HISS gives F_O in a-InGaZnO<sub>4</sub> (at an O site originally bonded to In at 2.05 Å, In at 2.06 Å, In at 2.12 Å, Fermi level at the conduction band minimum, against ½F2 and ½O2) (remark: a learned potential made the glass; not checked against measurements; one site in one model) a formation energy in charge state +1 of -0.61 eV.
B3LYP-D4/C-PCM with no outer waters gives [ScCl<sub>2</sub>(OH)(H<sub>2</sub>O)<sub>3</sub>](aq) (distorted octahedral, singlet) a shortest scandium–chlorine bond length of 2.453 Å, a length of the longest scandium–chlorine bond of 2.461 Å, a r(Sc-OH) of 1.937 Å, a shortest Sc–O(aqua) bond length of 2.235 Å and a longest Sc–OH2 bond length of 2.268 Å.
r²SCAN+rVV10 gives a free-standing (111) slab of monoclinic (P21/c) HfO<sub>2</sub> with 6 cation layers (bare, doped with 1 Si for Hf per 49 Å² cell, dopants in the outermost cation layer) (remark: this method missed its lab check) a dopant segregation energy referenced to the film's central layers (negative when segregation is favoured) of -1.802 eV per Si.
PW6B95-D3(BJ)//ωB97X-D3(BJ) predicts that gaseous Ni(NH2)2 (remark: the singlet is spin-contaminated, so the true gap may be twice this) has a singlet–triplet gap (E<sub>S</sub> − E<sub>T</sub>) of 26.3 kJ mol⁻¹.
r²SCAN+rVV10 gives a C atom (in C5HF6O2, which has no bond to the surface; bonded to O and 2 C; one of 2 alike) of reacted hexafluoroacetylacetone (enol) (split into C5HF6O2 (with no bond to the surface) and H (on N)) on GaN(0001) slab with a mixed top termination of 75% Ga–NH<sub>2</sub> and 25% Ga–NH<sub>3</sub> (coverage 0.95 per nm²) (remark: the slab has an unscreened polarization field; other products may be lower) a C-O bond distance of 1.26 Å, a min. C-C bond distance of 1.39 Å, a longest C-C bond distance of 1.54 Å and a height along the surface normal, measured from the adsorbate-free slab's topmost heavy atom of 2.9 Å.
r²SCAN on HSE06 geometries predicts that Hf on Si's site next to interstitial Cu in α-quartz SiO2 in P3221 (charge 0, spin 1/2, about C1 symmetry, nucleus: Cu with 2 O at 2.14 to 2.17 Å and 1 Hf at 2.61 Å, part of the defect and with the most spin) (remark: not checked against measurements; this charge is never the stable one) has a C<sub>Q</sub>(⁶³Cu) of 14.7 MHz.
hybrid DFT (HSE06) predicts that hafnium incorporated on the lanthanum sublattice neighboring the oxygen self-interstitial in A-La<sub>2</sub>O<sub>3</sub> (charge 0, spin 1/2, about Cs symmetry, nucleus: O with 1 O at 2.13 Å and 5 La at 2.42 to 2.97 Å, with the most spin) (remark: this charge is never the stable one) has a ¹⁷O principal hyperfine coupling constant (smallest in magnitude) of -24.8 MHz, a principal component of A(¹⁷O) with the second-largest magnitude of -24.8 MHz, a ¹⁷O principal hyperfine coupling constant (largest in magnitude) of -255 MHz and a core correction A<sub>1c</sub> to the ¹⁷O Fermi-contact hyperfine coupling of 67.2 MHz.
r²SCAN on HSE06 geometries predicts that calcium incorporated on the zirconium sublattice neighboring silicon incorporated on the zirconium sublattice in monoclinic ZrO<sub>2</sub> (charge -1, spin 1/2, about C1 symmetry, nucleus: Zr with 7 O at 2.03 to 2.24 Å, 2.22 Å from the atom with the most spin) (remark: this charge is never the stable one; the isotropic part lacks core polarization; in a test radical the isotropic part was over 25% off the all-electron value) has a ⁹¹Zr dipolar hyperfine term T (A∥ = a<sub>iso</sub> + 2T) of 0.42 MHz.
harmonic transition-state theory on RPBE//rev-vdW-DF2 gives bond scission in SiH<sub>3</sub>N(CH<sub>3</sub>)<sub>2</sub>* to give N(CH<sub>3</sub>)<sub>2</sub>* and SiH<sub>3</sub>* on Si-terminated CoSi<sub>2</sub>(111) with a pre-existing Co adlayer of 5.4 atoms per nm² (1.12 nm² cell) (remark: may be too fast, as any rise to the separated fragments isn't counted) a log10 of the reactive uptake coefficient per gas-surface collision at T = 300 °C of -0.8.
RPBE on r²SCAN geometries gives the recoil ejection of O from the surface of aluminum (111) (clean starting surface, added oxygen coverage 21.8 nm⁻²) (kick along the outward normal to the O atom, which has 3 O-Al bonds to the surface and is outermost, 0.83 nm² cell at 0 K) (remark: the same calculation in r2SCAN missed its lab check on differences between elements' cohesive energies) an unrelaxed removal energy of neutral O (all atoms fixed) of 8.75 eV.
RPBE//r²SCAN+rVV10 predicts that the etch reaction CuCl2(s) + dmpe(g) → CuCl2(dmpe)(g) (dmpe = 1,2-bis(dimethylphosphino)ethane) of bulk solid phase of CuCl<sub>2</sub> in C2/m (remark: only r2SCAN+rVV10 has a lab check's verdict) has a total reaction energy per atom removed of -0.94 eV.
DFT (r2SCAN) gives the (100) surface of TaN in Fm-3m (15.4 Å slab, with a stepped cut in a cell of 3.11 × 6.22 Å, on one of the slab's two faces, for the N atom 2.32 Å below the outermost atom) (remark: in r2SCAN the structure is unstable, or nearly so, even before it's strained; may depend on the slab's thickness; r2SCAN probably overstates the clean faces' magnetism; the clean faces are a reconstruction, which may need heat to form; the slab has begun to turn into another phase) a partial charge from Bader analysis of -1.69 e and a closest N-Ta contact of 2.01 Å.